First-principles data

baddeleyite-type HfO2, W_i defect, +3 charge state, S = 1/2, symmetry close to C1 / DFT-HSE06 / total spin population on the Hf atoms: 0.10 electrons / total spin population on the O atoms: 0.27 electrons / total spin population on the W atoms: 0.62 electrons